Calculated properties

amorphous Ga-Zn oxide (Ga:Zn = 2:1), O atom (neighbours Ga at 1.83 Å (which has 3 O), Ga at 1.98 Å (5 O), Ga at 2.07 Å (5 O); 2.87 Å from the defect) at an O vacancy (charge 0; the missing O was bonded to 2 Ga and 1 Zn; nearest metals Ga at 1.5 Å, Ga at 1.6 Å, Zn at 1.6 Å, Zn at 3.7 Å and Ga at 3.8 Å), 1 eV broadening, energy scale calibrated to ZnO's measured peak by r2SCAN with half a core hole (remark: not checked against measurements; a learned potential made the glass) => absolute height of the 1st of 2 peaks in the oxygen K-edge absorption spectrum 0.85 Mb, peak absorption cross section at the oxygen K edge (2nd peak out of 2) 1.24 Mb
a-InGaZnO4 obtained at a quenching rate of 3 K ps⁻¹, O atom (neighbours Zn at 1.96 Å (which has 4 O), In at 2.10 Å (6 O), Zn at 2.14 Å (4 O), In at 2.20 Å (5 O)), defect-free, melt-quenched sample 6, broadened by 1 eV, energy scale aligned to the experimental peak of ZnO by LAK with a full core hole on r2SCAN geometries (remark: not checked against measurements; a learned potential made the glass) => absolute height of the 1st of 3 peaks in the oxygen K-edge absorption spectrum 0.91 Mb, peak absorption cross section at the oxygen K edge (2nd peak out of 3) 0.93 Mb, absolute height of the 3rd of 3 oxygen K-edge absorption peaks 0.32 Mb
non-crystalline Ga-Zn oxide of metal composition Ga:Zn = 5:1, O atom (of a hydroxyl; neighbours Ga at 2.08 Å (which has 5 O), Ga at 2.10 Å (5 O), Ga at 2.14 Å (5 O); H at 0.970 Å; 0.97 Å from the defect) at interstitial H (charge +1; as a hydroxyl; nearest metals Ga at 2.5 Å, Ga at 2.5 Å, Zn at 2.5 Å, Zn at 2.5 Å and Ga at 2.6 Å), smeared by 1 eV, energy axis anchored to the peak position measured for ZnO by LAK with a full core hole on r2SCAN geometries (remark: not checked against measurements; a learned potential made the glass; includes a lasting rearrangement of the glass) => absolute height of the 1st of 2 peaks in the oxygen K-edge absorption spectrum 1.84 Mb, peak absorption cross section at the oxygen K edge (2nd peak out of 2) 0.54 Mb
a-InGaZnO (In:Ga:Zn = 5:1:6), O atom (neighbours Zn at 2.03 Å (which has 5 O), In at 2.15 Å (5 O), In at 2.16 Å (6 O), In at 2.21 Å (5 O)), defect-free, melt-quenched sample 5, broadened by 1 eV, energy scale aligned to the experimental peak of ZnO by r2SCAN with half a core hole (remark: not checked against measurements; a learned potential made the glass) => absolute height of the 1st of 4 peaks in the oxygen K-edge absorption spectrum 0.97 Mb, peak absorption cross section at the oxygen K edge (2nd peak out of 4) 0.95 Mb, absolute height of the 3rd of 4 oxygen K-edge absorption peaks 0.81 Mb, maximum cross-section of the 4th of 4 peaks in the O K-edge absorption spectrum 0.89 Mb
non-crystalline In-Ga oxide of metal composition In:Ga = 2:1, O atom (neighbours Ga at 1.88 Å (which has 4 O), In at 2.09 Å (5 O), In at 2.13 Å (5 O); 2.59 Å from the defect) at an O vacancy (charge +2; the missing O was bonded to 4 In; nearest metals In at 2.1 Å, In at 2.2 Å, In at 2.4 Å, In at 2.7 Å and In at 3.2 Å), smeared by 1 eV, energy axis anchored to the peak position measured for ZnO by LAK with a full core hole on r2SCAN geometries (remark: not checked against measurements; a learned potential made the glass) => absolute height of the 1st of 5 peaks in the oxygen K-edge absorption spectrum 0.92 Mb, peak absorption cross section at the oxygen K edge (2nd peak out of 5) 0.65 Mb, absolute height of the 3rd of 5 oxygen K-edge absorption peaks 0.71 Mb, maximum cross-section of the 4th of 5 peaks in the O K-edge absorption spectrum 0.60 Mb, maximum cross-section of the 5th of 5 peaks in the O K-edge absorption spectrum 0.35 Mb
amorphous Ga-Zn oxide (Ga:Zn = 1:1), O atom (neighbours Ga at 1.91 Å (which has 4 O), Ga at 1.92 Å (4 O), Zn at 1.98 Å (4 O), Zn at 2.25 Å (4 O)), defect-free, quenched sample 2, 1 eV broadening, energy scale calibrated to ZnO's measured peak by r2SCAN with a full core hole (remark: not checked against measurements; a learned potential made the glass) => X-ray absorption cross section at the single peak of the oxygen K edge 1.38 Mb
non-crystalline In-Ga oxide of metal composition In:Ga = 1:2, O atom (neighbours Ga at 1.88 Å (which has 5 O), In at 2.16 Å (5 O), In at 2.20 Å (5 O), Ga at 2.20 Å (5 O); 1.39 Å from the defect) at an O vacancy (charge 0; the missing O was bonded to 2 In and 2 Ga; nearest metals In at 1.8 Å, Ga at 2.1 Å, Ga at 2.1 Å, In at 2.6 Å and Ga at 3.3 Å), smeared by 1 eV, energy axis anchored to the peak position measured for ZnO by r2SCAN with half a core hole (remark: not checked against measurements; a learned potential made the glass) => absolute height of the 1st of 2 peaks in the oxygen K-edge absorption spectrum 1.25 Mb, peak absorption cross section at the oxygen K edge (2nd peak out of 2) 0.74 Mb
a-InGaZnO (In:Ga:Zn = 2:3:1), O atom (neighbours Ga at 1.87 Å (which has 4 O), In at 2.20 Å (6 O), Zn at 2.22 Å (5 O), In at 2.24 Å (6 O)), defect-free, melt-quenched sample 7, broadened by 1 eV, energy scale aligned to the experimental peak of ZnO by LAK with a full core hole on r2SCAN geometries (remark: not checked against measurements; a learned potential made the glass) => absolute height of the 1st of 5 peaks in the oxygen K-edge absorption spectrum 1.04 Mb, peak absorption cross section at the oxygen K edge (2nd peak out of 5) 0.90 Mb, absolute height of the 3rd of 5 oxygen K-edge absorption peaks 0.66 Mb, maximum cross-section of the 4th of 5 peaks in the O K-edge absorption spectrum 0.77 Mb, maximum cross-section of the 5th of 5 peaks in the O K-edge absorption spectrum 0.34 Mb
non-crystalline In-Zn oxide of metal composition In:Zn = 5:1, O atom (neighbours In at 2.12 Å (which has 5 O), In at 2.17 Å (5 O), In at 2.22 Å (6 O)), defect-free, melt-quenched sample 6, broadened by 1 eV, energy scale aligned to the experimental peak of ZnO by LAK with a full core hole on r2SCAN geometries (remark: not checked against measurements; a learned potential made the glass) => absolute height of the 1st of 2 peaks in the oxygen K-edge absorption spectrum 1.19 Mb, peak absorption cross section at the oxygen K edge (2nd peak out of 2) 0.68 Mb
amorphous In-Ga-Zn oxide (In:Ga:Zn = 2:1:2), O atom (neighbours Zn at 1.96 Å (which has 5 O), Zn at 1.99 Å (5 O), In at 2.11 Å (6 O), In at 2.25 Å (6 O)), defect-free, quenched sample 7, 1 eV broadening, energy scale calibrated to ZnO's measured peak by r2SCAN with a full core hole (remark: not checked against measurements; a learned potential made the glass) => absolute height of the 1st of 4 peaks in the oxygen K-edge absorption spectrum 0.82 Mb, peak absorption cross section at the oxygen K edge (2nd peak out of 4) 0.88 Mb, absolute height of the 3rd of 4 oxygen K-edge absorption peaks 0.78 Mb, maximum cross-section of the 4th of 4 peaks in the O K-edge absorption spectrum 0.41 Mb
non-crystalline In-Zn oxide of metal composition In:Zn = 1:5, O atom (neighbours Zn at 1.88 Å (which has 4 O), Zn at 1.92 Å (4 O), In at 2.09 Å (5 O)), defect-free, melt-quenched sample 1, broadened by 1 eV, energy scale aligned to the experimental peak of ZnO by LAK with a full core hole on r2SCAN geometries (remark: not checked against measurements; a learned potential made the glass) => absolute height of the 1st of 5 peaks in the oxygen K-edge absorption spectrum 0.83 Mb, peak absorption cross section at the oxygen K edge (2nd peak out of 5) 0.68 Mb, absolute height of the 3rd of 5 oxygen K-edge absorption peaks 0.55 Mb, maximum cross-section of the 4th of 5 peaks in the O K-edge absorption spectrum 0.41 Mb, maximum cross-section of the 5th of 5 peaks in the O K-edge absorption spectrum 0.44 Mb
a-InGaZnO (In:Ga:Zn = 1:4:1), O atom (neighbours Ga at 1.83 Å (which has 4 O), Ga at 1.88 Å (5 O), In at 2.14 Å (5 O)), defect-free, melt-quenched sample 2, broadened by 1 eV, energy scale aligned to the experimental peak of ZnO by LAK with a full core hole on r2SCAN geometries (remark: not checked against measurements; a learned potential made the glass) => absolute height of the 1st of 4 peaks in the oxygen K-edge absorption spectrum 1.15 Mb, peak absorption cross section at the oxygen K edge (2nd peak out of 4) 0.73 Mb, absolute height of the 3rd of 4 oxygen K-edge absorption peaks 0.78 Mb, maximum cross-section of the 4th of 4 peaks in the O K-edge absorption spectrum 0.49 Mb